DFT results

| Compound | Symmetry | System | Method | Remark | Result |
|---|---|---|---|---|---|
| otherwise clean Si(001)-2×1 with one Sn atom at the other end of the first atom's dimer | - | reaction H* + H* → H2(g) (recombinative desorption) at neighbouring atoms of two dimers in one row (Si-H and Si-H), 2.36 nm² surface cell | RPBE//r²SCAN+rVV10 | not checked against measurements | reaction energy with products at infinite separation 1.47 eV; energy of reaction to the adsorbed products (desorption not included) 1.50 eV; desorption energy of the gaseous product -0.02 eV |
| gas-phase reaction VMeCl3 → VCl3 + Me | - | - | PBE0-D3(BJ) | - | ΔH_diss(298 K) of the bond 168.3 kJ/mol; reaction entropy at a temperature of 298 K and a pressure of 1 bar 152 J/(mol K) |
| H-terminated Si(001)-(2×1) apart from the reaction site, with one C atom in the nearest equivalent top-layer site not bonded to the reaction site | - | reaction SiHCl3(g) → SiHCl2* + Cl* (dissociative adsorption) at the two atoms of one dimer (bare Si and bare Si), 2.36 nm² surface cell | rev-vdW-DF2//r²SCAN+rVV10 | r2SCAN+rVV10 missed its lab check on barriers | Ea (relative to the adsorbed state) 0.27 eV; ETS − E(separated reactants) -0.17 eV; barrier for the reverse reaction 2.14 eV; overall energy barrier (largest rise from any state to a later one) 0.27 eV |
| gaseous Mo(PF3) | - | name: (trifluorophosphine)molybdenum | ωB97M-V//ωB97X-D3(BJ) | a ground state's spin is unsure; spin-contaminated | energy change of the anion on relaxation from the neutral geometry -0.08 eV |
| surface reaction BCl₂_ads → BCl_ads + Cl_ads on single-crystal Mo(111) | - | - | rev-vdW-DF2 | - | r(Cl···B) of the scissile bond in the transition structure 2.21 Å; ν_imag of the transition state (magnitude, slab frozen) 221 cm-1; transition-state net Bader charge of the adsorbate -0.99 e; ZPVE correction to the forward barrier height -0.02 eV |
| Cl adlayer on the Ru(0001) surface | - | surface cell area 1.02 nm² | r²SCAN+rVV10//rev-vdW-DF2 | - | average formation energy per adsorbate at a coverage of 8.8 nm⁻², relative to gas-phase Cl₂ -2.44 eV; average formation energy per adsorbate at a coverage of 10.8 nm⁻², relative to gas-phase Cl₂ -2.15 eV; average formation energy per adsorbate at a coverage of 11.8 nm⁻², relative to gas-phase Cl₂ -2.06 eV |
| amorphous SiO2 with 4.1 OH per nm² | - | reaction [C4H10O3P]* + Ru(chd)(CO)3 → [C4H10O3P]Ru(chd)(CO)2* + CO (Ru(chd)(CO)3 = tricarbonyl(1,3-cyclohexadiene)ruthenium) at a full inhibitor layer of butylphosphonic acid (bound by BuPO3H2 + OH* → PC4H10O3* + H2O; 3.4 per nm²), 1.45 nm² cell, gas at 10 Pa | transition-state theory on HSE06-D3(BJ)//r²SCAN+rVV10 | not checked against measurements; from a constrained structure, not a true saddle; one patch of a glass that a learned potential made; the slab has a lower form; with estimated vibrations | log10(net TOF / s⁻¹) at 150 °C, without competing reactions -14.8; log10(net TOF / s⁻¹) at 250 °C, without competing reactions -12.0; log10(net TOF / s⁻¹) at 350 °C, without competing reactions -10.1 |
| clean C54-TiSi₂(001) | - | surface Si atom (bonded to 4 Ti and 2 Si, and to Al of the adsorbate; 0.1 Å below the adsorbate-free surface's top heavy atom) beside intact adsorbed AlMe2Cl, coverage = 0.64/nm2 | r²SCAN on r²SCAN+rVV10 geometries | the thin slab distorts; the surface is metastable, as it has a lower form; at best metastable, as a reacted form is lower | Q_Bader of Si (ground state) -1.04 e; final-state partial charge on Si from Bader analysis, including the charge of the core hole -1.42 e |
| gas-phase reaction InH3(py) → InH3 + pyridine | - | py: pyridine | a collision-limit estimate on CCSD(T)//PBE0-D3(BJ) | not checked against measurements | upper-bound log10 k(p→∞) at 200 °C, with k in s⁻¹ 8.1; upper-bound log10 k(p→∞) at 300 °C, with k in s⁻¹ 9.7; upper-bound log10 k(p→∞) at 400 °C, with k in s⁻¹ 10.8 |
| surface reaction SiH₂Br_ads → SiHBr_ads + H_ads on single-crystal W(110) | - | - | harmonic transition-state theory on RPBE//rev-vdW-DF2 | - | log10 of the backward rate constant in site⁻¹ s⁻¹ at 300 °C and unit coverages 8.7 |
| germanium (space group Fd-3m) with a substitutional tellurium concentration of 1.4×10²¹ atoms/cm³ (3.12 at.%) | - | periodic array of neutral dopants, at the undoped r2SCAN lattice, conduction band edge taken at L | DFT (r2SCAN) | the same calculation in HSE06 missed its lab check | [m_opt(SOC) − m_opt(no SOC)]/m_opt(no SOC) for the rigid-band pristine host with the same number of electrons 0.0 % |
| hydroxylated monoclinic HfO2(-111), with 2.3 terminal OH and 2.3 bridging OH per nm² | - | C atom (bonded to 2 H and 2 C; one of 2 alike) of intact adsorbed butanal, coverage 0.76 per nm² | PBEsol ΔSCF on r²SCAN+rVV10 geometries | its lab check passed, but had no case like this; a bond of the surface opens | C 1s core ionization energy (relative to the vacuum level of the surface with no adsorbate, calibrated using one experimental peak) 289.73 eV |
| breaking of the Si–O bond in the SiO₂ model compound Si(OSiH₃)₂F-OSiH₃ by HF combined with H₃PO₄ under aqueous conditions | - | with 3 extra water molecules treated explicitly, 1 mol L⁻¹ preassembled etchant, via an associative pathway | ωB97M-V/SMD//B3LYP-D4 | this method missed its lab check; the change with temperature is unreliable | Gibbs energy of activation at 80 °C taken as the largest increase from the reactants or any preceding minimum 72.5 kJ/mol; log10 k (Eyring, per bond, k in s⁻¹, 80 °C, 1 M preassociated etchant) 2.1; Gibbs energy of activation at 160 °C taken as the largest increase from the reactants or any preceding minimum 90.6 kJ/mol; log10 k (Eyring, per bond, k in s⁻¹, 160 °C, 1 M preassociated etchant) 2.0 |
| NH₂/NH-terminated β-Si₃N₄(0001) (6.0 NH₂ nm⁻², 6.0 NH nm⁻²) | - | band of the umbrella of CH3 bonded to Si (one mode per cell) at the reacting site after the step N-H* + SiMe2(NMe2)2 → N-SiMe(NMe2)2* + CH4, cell area 1.5 nm² | r²SCAN+rVV10 | such values missed their lab check in r2SCAN+rVV10; the product may have lower forms | harmonic frequency 1264 cm-1; harmonic frequency ω of the deuterated analog (D for H) 998 cm-1 |
| formation of Rh(CH₃C(O)CHC(CH₂)O)(acac)* and H* from Rh(acac)2* on Rh(111) | - | acac: acetylacetonate | RPBE//rev-vdW-DF2 | - | forward barrier Ea,fwd, referenced to the adsorbed reactant 0.41 eV |
| Ge | Fd3̄m | P substituting for Ge at the 90° Shockley partial, Burgers vector 1/6⟨112⟩, line along ⟨110⟩, glide plane (111), core structure: glide set, with the double-period reconstruction, one defect per 16.1 Å of line | DFT (r2SCAN) | this method missed its lab check in Si | defect–dislocation interaction energy, attraction counted as positive, Fermi energy 0.02 eV above the valence band edge 0.38 eV; defect–dislocation interaction energy, attraction counted as positive, Fermi energy 0.24 eV above the valence band edge 0.38 eV |
| non-crystalline In–Ga–Zn oxide with [In]:[Ga]:[Zn] = 1:2:1 | - | Zn atom (bonded to 5 O; 3.20 Å from the defect) at an O vacancy holding one H (charge -1; as H on metal; the missing O was bonded to 1 In, 2 Ga and 1 Zn; nearest metals Ga at 1.6 Å, In at 1.8 Å, Ga at 2.1 Å, Zn at 2.6 Å and Zn at 3.6 Å) | DFT (r2SCAN) | such values missed their lab check; a learned potential made the glass; metals trap two of the electrons, and in HSE06 such forms are almost never as stable as charge +1 | nuclear quadrupole coupling constant C_Q of ⁶⁷Zn -20.6 MHz; quadrupole asymmetry parameter η 0.30 |
| O vacancy in the vicinity of the a-InGaZn₄O₇/a-Al₂O₃ interface | - | at a depth of 6.4 Å in amorphous InGaZn₄O₇ from interface 1, with 1 Ga, 1 In and 2 Zn nearest neighbors | hybrid DFT (HSE06) | one site in one model | total spin magnetisation in charge state 0 0.00 μ_B; d_min(Zn–Zn) across the vacancy, q = 0 3.06 Å |
| gas-phase EI fragmentation pathway FeI(CO)₄ + e⁻ → [FeI(CO)₃]⁺ + CO + 2e⁻ | - | - | ωB97M-V//ωB97X-D3(BJ) | not checked against measurements; far from the other functionals; a ground state's spin is unsure | thermochemical threshold at 0 K 8.48 eV |
| non-crystalline In–Ga–Zn oxide with [In]:[Ga]:[Zn] = 2:1:1 | - | Ga atom (bonded to 4 O at 1.84 to 1.89 Å), undefected host, quenched structure no. 1 | DFT (r2SCAN) | such values missed their lab check; a learned potential made the glass | quadrupole interaction constant C_Q of the ⁷¹Ga nucleus 21.1 MHz; quadrupole asymmetry parameter η 0.15 |
| gaseous Mo(iPrCp)2H | - | name: hydridobis(isopropylcyclopentadienyl)molybdenum | B2GP-PLYP-D3(BJ)//ωB97X-D3(BJ) | not checked against measurements | vertical ionization energy 5.97 eV; E(neutral) − E(anion) with both at the neutral equilibrium geometry 0.70 eV; adiabatic electron affinity (AEA) 0.94 eV; vertical detachment energy of the anion 0.98 eV |
| SiO* + * → O* + Si* on Al-terminated RuAl(100), with * a surface site | - | - | r²SCAN+rVV10//rev-vdW-DF2 | not checked against measurements | ΔE_rxn (species adsorbed separately) 0.19 eV |
| SiH adlayer on Si-terminated CoSi₂(111) | - | surface cell area 1.12 nm² | r²SCAN+rVV10//rev-vdW-DF2 | not checked against measurements | integral formation energy per adsorbate at 0.9 nm⁻², SiH₄(g)/H₂(g) references -1.00 eV; integral formation energy per adsorbate at 2.7 nm⁻², SiH₄(g)/H₂(g) references -1.03 eV; integral formation energy per adsorbate at 5.4 nm⁻², SiH₄(g)/H₂(g) references -0.84 eV; integral formation energy per adsorbate at 8.1 nm⁻², SiH₄(g)/H₂(g) references -0.86 eV; integral formation energy per adsorbate at 9.0 nm⁻², SiH₄(g)/H₂(g) references -0.76 eV; integral formation energy per adsorbate at 9.9 nm⁻², SiH₄(g)/H₂(g) references -0.66 eV |
| amorphous In-Zn oxide (In:Zn = 1:3) | - | Zn atom (bonded to 4 O; 3.67 Å from the defect) at interstitial H (charge +1; as a hydroxyl; nearest metals Zn at 2.1 Å, Zn at 2.4 Å, In at 2.6 Å, In at 2.7 Å and Zn at 2.7 Å) | DFT (r2SCAN) | such values missed their lab check; a learned potential made the glass; includes a lasting rearrangement of the glass | nuclear quadrupole coupling constant C_Q of ⁶⁷Zn 8.0 MHz; quadrupole asymmetry parameter η 0.21 |